| compound | space group | method | result |
|---|---|---|---|
| Sc₄BiSe₂ | #63 | r2SCAN | permittivity at 633 nm (ε1) -0.94; permittivity at 633 nm (ε2) 12 |
| BaMgGeSe₄ | #11 | r2SCAN+rVV10 | electron density of states mass 0.88 m_e; effective density of conduction states at 300 K 2.1e+19 per cm³; distance to the next conduction band 0.26 eV; hole mass 0.90 m_e; hole density of states mass 2.6 m_e; effective density of valence states at 300 K 1.1e+20 per cm³ |
| GdPt2Si2 | P4/nmm | r2SCAN | plasma frequency 4.15 eV; rms Fermi velocity 5.10 ×10⁵ m/s; resistivity times mean free path 15.5 ×10⁻¹⁶ Ω m²; lowest plasma frequency 3.28 eV; highest plasma frequency 4.51 eV; resistivity times mean free path along best axis 13.4 ×10⁻¹⁶ Ω m² |
| MnRhPd₁₄ | #38 | r2SCAN | states at the Fermi level 1.06 per eV per atom |
| LiY2IrO6 | P21/c | r2SCAN | field gradient Vzz (Li) 0.101 ×10²¹ V/m²; field gradient's asymmetry (Li) 0.62; quadrupole coupling size (Li) 0.098 MHz; highest NQR line (Li) 0.052 MHz; field gradient Vzz (Y) -7.97 ×10²¹ V/m²; field gradient's asymmetry (Y) 0.61 |
| Ba₂SiS₈O₂₈ | #14 | r2SCAN | hole mass (along a) 6.8 m_e |
| Cs₄TlBr₅ | #79 | r2SCAN+rVV10 | nearest neighbours (Tl–Br) 3.18 Å; nearest neighbours (Cs–Br) 3.54 Å |
| Ba₂Bi₂CuZnF₁₄ | #15 | r2SCAN | calculated band gap 1.9 eV |
| Ti2NbRh | P4/mmm | r2SCAN | wavelength (dip in reflectance) 450 nm; reflectance (dip in reflectance) 49 % |
| LuTaO4 | P21/c | r2SCAN | electron mass (normal to the ab plane) 0.92 m_e; electron mass (along b) 3.6 m_e; electron mass (along a) 5.0 m_e |
| CdZnSe₂ | #160 | r2SCAN+rVV10 | bulk modulus 59 GPa |
| Y₂Mn₁₂GaGe₁₁ | #183 | r2SCAN | magnetisation 0.020 T; spin polarisation at Fermi level -21 % |